tetragonal MgLa2N2 [I4/mmm], Mn-on-Mg substitution, 1 in every 5 substituted by PET-OMat-S (machine-learned potential) => ΔE_sub 0.24 eV
KPbF2Br [Cmcm], (100) surface, 8.9 Å film by N12-SX => calculated Eg 5.05 eV
tetragonal LiCd2GaS4 [I-42m] by PBEsol => CBM effective mass 0.21 m0
Cu2MoCl6, neutral Cu vacancy in a sheet, 36-atom host supercell by PBEsol (remark: doubtful) => electron work function 5.68 eV